{"compound": "ordered Na₁.₅Li₁.₅Bi", "space_group": "P6̄m2", "method": "DFT-PBE", "calculated E_gap (HOMO-LUMO) [eV]": 0.082}
{"compound": "InAlS₃", "space_group": "P6₃/mmc", "system": "substitutional Sn on the In site, 12.5% Sn", "method": "DFT-PBEsol", "remark": "doubtful: the moment doesn't fit the electron count, so bands are partly filled on this k-mesh", "total spin magnetic moment of the cell [Bohr magnetons]": 0.555, "maximum atom-resolved spin moment [Bohr magnetons]": 0.095}
{"compound": "HfTeS", "system": "sheet", "method": "DFT-PBEsol", "work function Φ [eV]": 5.0}
{"compound": "Mg₂ZnO₃", "space_group": "I4/mmm", "system": "(001) slab, 12.7 Å film", "method": "DFT (LDA)", "remark": "doubtful: it includes the strain energy of another functional's geometry", "surface formation energy [J/m^2]": 1.2}
{"compound": "BaAg2TiS4", "space_group": "I222", "method": "DFT-r2SCAN", "average volume per atom [Å3/atom]": 24}
{"compound": "ordered Si₀.₅Ge₀.₅", "space_group": "P3m1", "method": "DFT-PBEsol", "calculated largest spacing between adjacent energy levels near the Fermi level [eV]": 0.229, "calculated E_gap (HOMO-LUMO) [eV]": 0.229, "observed": "Si0.5Ge0.5 (alloy, amorphous): optical gap 1.45 eV (film, hydrogenated a-Si,Ge:H, about 50 at.% Ge, glow discharge, Tauc plot)"}
{"compound": "hexagonal FeTe", "space_group": "P63/mmc", "method": "DFT-HSE06", "calculated band-gap energy [eV]": 0.0}
{"compound": "ThPd", "space_group": "Pnma", "method": "DFT-PBEsol", "E_form [eV per atom]": -0.7}